## Si(110), with one H on each top Si atom, then modified (added HCl: 3.2 per nm²), recoil ejection of Cl from the surface, kick along the outward normal to the Cl atom, which has 1 Cl-Si bond to the surface and is outermost, 1.25 nm² cell at 0 K
r2SCAN molecular dynamics results
remark: this method missed its lab check on differences between elements' cohesive energies; may be off, as the trajectory didn't conserve energy well; from the kinematics of one elastic head-on hit from behind, so not a sputtering threshold
minimum He ion energy to give the threshold recoil: 14.5 eV
minimum Ne ion energy to give the threshold recoil: 5.74 eV
minimum Ar ion energy to give the threshold recoil: 5.32 eV
minimum Kr ion energy to give the threshold recoil: 6.35 eV
minimum Xe ion energy to give the threshold recoil: 7.92 eV
minimum electron energy to give the threshold recoil: 79.5 keV